Computed values

Formula & Space group & Method & Calculated Eg [eV] \\
\hline
rhombohedral Na2SrPbBr6 & R3 & DFT-HSE06 & 4.82 \\